Task: estimate the PBE0-D3(BJ)//ωB97X-D3(BJ) result for the gas-phase dissociative ionization e⁻ + Sc(NH2)(NEtMe)2 → Sc(NEtMe)2⁺ (rearranged) + NH2 + 2 e⁻ (remark: not checked against measurements).
Answer: 0 K thermochemical threshold energy 9.00 eV